DFT results

crystal	symmetry	functional	volume per atom [A^3/atom]
In2Ga5Sb4As3	Cm, No. 8	PET-OMAD-S (machine-learned potential)	27.5
RbKAu2C4	I4/mmm, No. 139	PBEsol	24.5
Bi4S3O4	Amm2, No. 38	r2SCAN	18.7
Zr4InN2S	P-6m2, No. 187	PBEsol	15.8